Computed values

We ran r²SCAN+rVV10 on an F atom (bonded to Ru of the surface; F-surface Ru 2.01 Å) of reacted ClF3 (split into ClF2 (on Ru) and F (on Ru)) on Ru(0001), with a full layer of H in fcc hollows (coverage 0.99 per nm²) (remark: other products may be lower) and found that its vertical position with respect to the top non-H surface atom prior to adsorption is 1.9 angstrom.
We ran B2GP-PLYP-D3(BJ)//ωB97X-D3(BJ) on the gas-phase dissociation BCpCl2 → BCl2 + Cp (remark: not checked against measurements) and found that its ΔE_diss(0 K) is 3.65 eV.
When Ge-doped t-Hf0.5Zr0.5O2 (P42/nmc) with 6.25% cation substitution and 1.56% of O sites vacant, the vacancies left uncompensated (fully relaxed, single Hf15Zr15Ge2O63 SQS) is calculated with DFT (PBEsol) (remark: not checked against measurements), the theoretical energy gap (counting any defect levels) is 2.86 eV.
When the elementary step SiH2Cl2* → SiHCl2* + H* on the Si-terminated (210) surface of TiSi (cell with b < c < a) is calculated with rev-vdW-DF2 (remark: not checked against measurements), the ΔrE for separately adsorbed species is -0.18 eV.
When gaseous InCl2(OSiH3) (name: dichloro(siloxo)indium) is calculated with ωB97M-V without VV10//ωB97X-D3(BJ) (remark: not checked against measurements), the static electronic polarizability (αxx + αyy + αzz)/3 is 13.5 Å^3.
When an F atom (bonded to 2 Rh of the surface) of reacted ClF3 (split into Cl (on Rh) and 3 × F (on Rh)) on pristine rhodium (111) substrate (coverage 1.01 × 10¹⁴ cm⁻²) is calculated with PBEsol ΔSCF on r²SCAN+rVV10 geometries (remark: not checked against measurements; other products may be lower), the F 1s binding energy shift relative to the average over inequivalent F atoms bonded to Cl in gas-phase ClF3, with the adsorbate-free surface's work function added is -5.27 eV.
We ran ωB97M-V//r²SCAN+rVV10 on hexafluoroacetylacetone (enol) adsorbed on amorphous SiO2 with 4.1 F per nm² (molecularly adsorbed at 0.69 per nm²) (remark: not checked against measurements; one small patch, and a learned potential made the glass; the surface is metastable, as it has a lower form) and found that its adsorption energy (negative if bound) is -0.90 eV.
We ran PBEsol ΔSCF on r²SCAN+rVV10 geometries on a surface Al atom (bonded to 3 N, and to Cl of the adsorbate; 1.8 Å below the adsorbate-free surface's top heavy atom) beside reacted AlCl3 (split into AlCl2 (on Al and F) and Cl (on Al)) on AlN(0001), with three F for every four top Al atoms (coverage 1.00 per nm²) (remark: its lab check passed, but had no case like this; the slab has an unscreened polarization field; the slab's own field lowers the top's lines by roughly 0.55 eV against the substrate's; its calibration, in a metal, may not carry over; other products may be lower) and found that its Al 2p3/2 XPS binding energy referred to the vacuum level of the surface before adsorption and calibrated to a single measured peak is 80.19 eV.
When V_N near the Si4O5N2/Si(001) interface (1.9 Å from interface 2 in a-Si4O5N2, coordinated by 3 Si) is calculated with DFT (r2SCAN) (remark: one site in one model; one charge is only metastable; the defect moves or rebonds away from this site; a lower state of another sort isn't counted; the same calculation in HSE06 missed its lab check), the defect level (+1/0) above EV of silicon is 1.44 eV.
When an interstitially incorporated O2 molecule in amorphous indium-zinc oxide (In:Zn molar ratio of 5:1) (site beside a cavity, triplet O2 when q = 0, no metal–O bond at either end) is calculated with HSE06 (relaxed in HSE06) (remark: a learned potential made the glass; not checked against measurements, and a related check on crystals missed; one site in one model; includes a lasting rearrangement of the glass), the effective correlation energy U is 0.02 eV.
When the reaction SiF3I* → SiF2I* + F* on Si/Ti-terminated C54-TiSi2(131) (axes a < b < c) is calculated with r²SCAN+rVV10//rev-vdW-DF2 (remark: not checked against measurements), the ΔrE for separately adsorbed species is -1.78 eV.
We ran PBEsol on HSE06 geometries on Na on the Ga site in hexagonal gallium mononitride (charge 0, spin 1, about Cs symmetry, nucleus: N with 3 Ga at 1.94 to 1.96 Å and 1 Na at 2.25 Å, with the most spin, mean of 2 alike) and found that its isotropic hyperfine parameter A_iso of ¹⁴N is 7.10 MHz, its axial part b of the ¹⁴N hyperfine interaction (A∥ = a_iso + 2b) is 11.7 MHz, its CQ(¹⁴N) is 1.53 MHz and its spin density integrated over the atom's Voronoi cell is 0.513 electrons.
We ran r²SCAN-D4//ωB97X-D3(BJ) on the gas-phase dissociative ionization e⁻ + TeMe(SH) → Te(SH)⁺ + CH3 + 2 e⁻ (remark: not checked against measurements; a ground state's spin is unsure) and found that its thermodynamic threshold (T = 0 K) is 10.42 eV.
When a Zn atom (bonded to 5 O at 1.95 to 2.30 Å) in indium zinc oxide (amorphous, 1 In per 2 Zn) (undefected host, quenched structure no. 2) is calculated with HSE06 on r²SCAN geometries (remark: such values missed their lab check; a learned potential made the glass), the ⁶⁷Zn NMR quadrupolar coupling parameter C_Q is 15.9 MHz.
When dissociation of adsorbed SiHCl2 into adsorbed SiHCl and an adsorbed Cl atom on Ni-terminated δ-Ni2Si(100) (axes b < a < c) is calculated with optB88-vdW//rev-vdW-DF2 (remark: the same calculation in rev-vdW-DF2 missed its lab check), the intrinsic activation energy of the surface step, from the adsorbed reactant is 0.24 eV.
We ran PBE0-D3(BJ)//ωB97X-D3(BJ) on the gas-phase dissociative ionization e⁻ + HOCO → CO + OH⁺ + 2 e⁻ (parent molecule: hydroxyformyl radical) (remark: not checked against measurements) and found that its thermodynamic threshold (T = 0 K) is 14.34 eV.
When a free pair of neutral oxygen and tungsten atoms (lowest state found, φ defined by V(r) = (Z_1Z_2e²/4πε_0r)φ(r)) is calculated with scalar-relativistic r²SCAN (remark: not checked against measurements), the screening function φ(0.5 Å) is 0.0508, the screening function φ(0.6 Å) is 0.0331 and the screening function φ(0.7 Å) is 0.0214.
When the gas-phase ion-pair formation e⁻ + Sn(O)Me → SnMe⁺ + O⁻ + e⁻ is calculated with PBE0-D3(BJ)//ωB97X-D3(BJ) (remark: not checked against measurements), the thermodynamic threshold (T = 0 K) is 9.06 eV.
When the 24 In atoms in amorphous InGaZnO4 (defect-free, quenched sample 4) is calculated with DFT (r2SCAN) (remark: not checked against measurements; a learned potential made the glass), the mean initial-state 1s binding energy of the 12 In atoms bound to 5 O minus that of all In atoms is 0.04 eV and the mean initial-state 1s binding energy of the 10 In atoms bound to 6 O minus that of all In atoms is -0.09 eV.
When the gas-phase dissociative ionization e⁻ + RhCp(C2Me2)(CO) → RhCp(CO)⁺ + MeC≡CMe + 2 e⁻ (C2Me2: 2-butyne) is calculated with PBE0-D3(BJ)//ωB97X-D3(BJ) (remark: not checked against measurements), the thermodynamic threshold (T = 0 K) is 8.71 eV.
We ran rev-vdW-DF2 on one carbon atom incorporated on the aluminum sublattice in the outermost plane of the aluminum-terminated (110) face of Al3Ta (off-site relaxation of C) and found that its C height above the topmost atoms of the clean surface is -0.85 angstrom, its off-site displacement of C is 1.40 angstrom, its d_min(C–Al) is 2.00 angstrom, its d_min(C–Ta) is 2.07 angstrom, its net charge on carbon (Bader partitioning) is -2.44 e and its maximum relaxation distance of any host atom is 0.20 angstrom.
When a Ga atom (bonded to 5 O; 2.54 Å from the defect) at interstitial H (charge +1; as a hydroxyl; nearest metals Ga at 2.5 Å, Ga at 2.5 Å, Ga at 2.7 Å, Ga at 2.8 Å and Ga at 3.1 Å) in indium gallium oxide (amorphous, 1 In per 5 Ga) is calculated with DFT (r2SCAN) (remark: such values missed their lab check; a learned potential made the glass), the gallium-71 quadrupolar coupling C_Q is 10.7 MHz and the asymmetry ηQ of the quadrupole coupling tensor is 0.74.
When Si-doped t-ZrO2 (P42/nmc) with 6.25% cation substitution and 3.12% of O sites vacant, the vacancies left uncompensated (fully relaxed, single Zr30Si2O62 SQS) is calculated with DFT (r2SCAN) (remark: not checked against measurements), the theoretical energy gap (counting any defect levels) is 1.36 eV.
We ran rev-vdW-DF2//r²SCAN+rVV10 on the etch step CH3F(g) → CH3 (on 1 Ge) + F (on 1 Ge) (CH3F breaking its C-F bond) on bare Ge(100)-p(2×2) buckled-dimer surface (periodic surface cell, 1.28 nm² in area) (remark: not checked against measurements) and found that its activation barrier relative to the adsorbed state is 0.50 eV, its transition state energy with respect to the separated reactants is 0.19 eV, its Eb,rev is 2.11 eV and its highest overall barrier between any state and a later state on the energy profile is 0.50 eV.
When the aqueous equilibrium [Au(H2O)2]⁺ + C5H7O2⁻ ⇌ [Au(C5H7O2)(H2O)] + H2O (ligand, in any protonation state: acetylacetonate) is calculated with ωB97M-V/SMD//B3LYP-D4 with 12 explicit outer waters (remark: this method missed its lab check; the method's mean absolute error on like measurements is 1.8 log units), the log stability constant (log₁₀ K) at 25 °C is 12.8 and the ΔrG° at 25 °C is -73.2 kJ mol⁻¹.
We ran a collision-limit estimate on PBE0-D3(BJ) on the gas-phase reaction RhCp(C2H4)2 → RhCp(C2H4) + C2H4 (remark: not checked against measurements) and found that its log10 of an upper bound on the high-pressure rate constant in s⁻¹ at 200 °C is -0.7, its log10 of an upper bound on the high-pressure rate constant in s⁻¹ at 300 °C is 2.6 and its log10 of an upper bound on the high-pressure rate constant in s⁻¹ at 400 °C is 4.9.
We ran HSE06 on r²SCAN geometries on LiTaO3 (space group R3c) (LiNbO3-type structure, in tension along [2-1-10], other stresses relaxed) (remark: on a coarse k-mesh that may miss the band edges) and found that its bandgap at the r2SCAN peak stress is 5.17 eV.
When Hf0.5Zr0.5O2 + 3.12 at.% Mg (cation basis), orthorhombic Pbca, antipolar, with 1.56% of O sites empty to balance the dopant charge (polar-phase (001) in-plane lattice, ε∥ = -3%, this phase in its lowest-energy epitaxial orientation, single quasirandom Zr16Hf15MgO63 supercell) is calculated with DFT (PBEsol) (remark: not checked against measurements), the total energy relative to the ferroelectric orthorhombic (Pca2_1) film is -80.8 meV per formula unit.
We ran r²SCAN+rVV10 on the ligand transfer F* + NbCl5 → Cl* + NbFCl4, which hands Cl to a top Hf atom (originally bonded to 5 F and 1 O) on amorphous HfO2 (6.7 F nm⁻²) (periodic surface cell, 1.19 nm² in area) (remark: one patch of a glass that a learned potential made; the ligand ends on another atom; the surface is metastable, as it has a lower form) and found that its reaction ZPE change, ΔZPE_rxn (separated products minus separated reactants) is 0.00 eV.
When the hop of a single Nb impurity into an adjacent Ag vacancy in metallic silver (Ag) (space group Fm-3m, no. 225) (2.9 Å hop along (0, 0.5, 0.5) in fractional coordinates) is calculated with r²SCAN + a wind-force scattering model (remark: this method missed its lab check; not relaxed in its magnetic state), the electron-wind coefficient K = Z*_wind ρ for current along the jump (negative for a push along the electron flow) is -727 μΩ cm.
When the initial uptake of methoxo(methyl)bis(methylcyclopentadienyl)hafnium after the inhibitor bis(dimethylamino)dimethylsilane (100 Pa; a full layer wherever it stays) on bare W(110) versus amorphous SiO2 with 4.1 OH per nm² (precursor at 10 Pa) is calculated with transition-state theory on optB88-vdW//r²SCAN+rVV10 (no better than guessing on published processes) (remark: r2SCAN+rVV10 missed its lab check on sticking probabilities; first steps on ideal surfaces, not a film's selectivity; one patch of a glass that a learned potential made; the reference surface relaxed to a lower form; the slab has a lower form; this approach missed its lab check on selectivity; uptake on SiO2 may be too high; uptake on W(110) may be too high), the log10 of the W(110)/SiO2 uptake rate ratio at 150 °C is -1.4, the log10 of the W(110)/SiO2 uptake rate ratio at 250 °C is -1.6 and the log10 of the W(110)/SiO2 uptake rate ratio at 350 °C is -1.7.
When Be on Al's site at the coherent twin boundary on (111) in Al (space group Fm-3m) is calculated with r²SCAN (VASP) (remark: this method missed its lab check), the change in fault energy per 1% of sites, estimated for a dilute random solid solution is 1.0 mJ/m².